Simulation summary

1. melt-quenched amorphous InGaZnO4 (quench rate 270 K/ps), O atom (bonded to 1 In and 3 Zn; 3.35 Å from the defect) at interstitial H (charge -1; as H on metal; nearest metals In at 1.9 Å, In at 1.9 Å, Zn at 2.9 Å, Ga at 3.1 Å and Zn at 3.7 Å): LAK on r2SCAN geometries (remark: such values missed their lab check; a learned potential made the glass; usually not the lowest form at this charge) ¹⁷O QCC (C_Q) 2.27 MHz
2. amorphous oxide of In and Ga in the atomic ratio 1:1, O atom (bonded to 2 In and 1 Ga; 2.73 Å from the defect) at interstitial H (charge -1; as H on metal; nearest metals In at 1.8 Å, Ga at 2.1 Å, In at 2.3 Å, Ga at 3.3 Å and In at 3.4 Å): HSE06 on r2SCAN geometries (remark: such values missed their lab check; a learned potential made the glass; usually not the lowest form at this charge) ¹⁷O QCC (C_Q) 5.70 MHz
3. amorphous In-Zn oxide (In:Zn = 1:1), O atom (bonded to 2 In and 1 Zn; 3.18 Å from the defect) at interstitial H (charge -1; as H on metal; nearest metals In at 1.8 Å, Zn at 2.3 Å, Zn at 2.7 Å, Zn at 2.9 Å and Zn at 3.0 Å): HSE06 on r2SCAN geometries (remark: such values missed their lab check; a learned potential made the glass; usually not the lowest form at this charge; includes a lasting rearrangement of the glass) ¹⁷O QCC (C_Q) 3.76 MHz
4. amorphous oxide of In and Ga in the atomic ratio 3:1, O atom (bonded to 4 In at 2.14 to 2.31 Å), quenched sample no. 3, free of defects: r2SCAN with semicore states (remark: such values missed their lab check; a learned potential made the glass) ¹⁷O QCC (C_Q) 2.27 MHz
5. amorphous phase of In-Ga-Zn-O with 1:3:2 cation stoichiometry, O atom (bonded to 2 In and 2 Ga; 3.59 Å from the defect) at an O vacancy holding two H (charge +2; as one H on metal and a hydroxyl; the missing O was bonded to 1 In, 1 Ga and 2 Zn; nearest metals Ga at 1.7 Å, Zn at 2.1 Å, Zn at 2.3 Å, In at 2.8 Å and Ga at 3.5 Å): DFT-r2SCAN (remark: such values missed their lab check; a learned potential made the glass) ¹⁷O QCC (C_Q) -1.78 MHz, electric field gradient asymmetry parameter 0.79
6. amorphous phase of In-Ga-Zn-O with 2:1:1 cation stoichiometry, O atom (bonded to 2 In and 1 Ga; 3.39 Å from the defect) at an O vacancy (charge 0; the missing O was bonded to 3 In and 1 Ga; nearest metals In at 1.8 Å, Ga at 1.9 Å, In at 2.6 Å, In at 3.4 Å and In at 3.6 Å): HSE06 on r2SCAN geometries (remark: such values missed their lab check; a learned potential made the glass) ¹⁷O QCC (C_Q) 4.91 MHz
7. amorphous-phase Ga2O3, O atom (bonded to 3 Ga; 2.98 Å from the defect) at an O vacancy (charge +2; the missing O was bonded to 2 Ga; nearest metals Ga at 2.4 Å, Ga at 2.7 Å, Ga at 3.0 Å, Ga at 3.3 Å and Ga at 3.5 Å): LAK on r2SCAN geometries (remark: such values missed their lab check; a learned potential made the glass) ¹⁷O QCC (C_Q) 5.65 MHz
8. amorphous phase of In-Ga-Zn-O with 2:2:1 cation stoichiometry, O atom (bonded to 3 In and 1 Ga at 1.93 to 2.53 Å), quenched sample no. 6, free of defects: HSE06 on r2SCAN geometries (remark: such values missed their lab check; a learned potential made the glass) ¹⁷O QCC (C_Q) 3.64 MHz
9. amorphous phase of In-Ga-Zn-O with 1:2:1 cation stoichiometry, O atom (bonded to 3 Ga at 1.83 to 1.88 Å), quenched sample no. 1, free of defects: HSE06 on r2SCAN geometries (remark: such values missed their lab check; a learned potential made the glass) ¹⁷O QCC (C_Q) 5.51 MHz
10. amorphous oxide of Ga and Zn in the atomic ratio 1:5, O atom (bonded to 1 Ga and 2 Zn; 3.53 Å from the defect) at interstitial H (charge -1; as H on metal; nearest metals Zn at 1.6 Å, Zn at 1.8 Å, Zn at 2.6 Å, Ga at 2.9 Å and Zn at 3.2 Å): HSE06 on r2SCAN geometries (remark: such values missed their lab check; a learned potential made the glass; usually not the lowest form at this charge) ¹⁷O QCC (C_Q) 5.00 MHz
11. amorphous phase of In-Ga-Zn-O with 1:1:2 cation stoichiometry, O atom (bonded to 1 In and 2 Ga at 1.84 to 2.05 Å), quenched sample no. 1, free of defects: HSE06 on r2SCAN geometries (remark: such values missed their lab check; a learned potential made the glass) ¹⁷O QCC (C_Q) 6.06 MHz
12. amorphous phase of In-Ga-Zn-O with 2:3:1 cation stoichiometry, O atom (bonded to 1 In, 2 Ga and 1 Zn; 3.45 Å from the defect) at interstitial H (charge +1; as a hydroxyl; nearest metals Ga at 2.4 Å, Zn at 2.8 Å, In at 2.8 Å, In at 3.4 Å and In at 3.5 Å): LAK on r2SCAN geometries (remark: such values missed their lab check; a learned potential made the glass) ¹⁷O QCC (C_Q) -2.11 MHz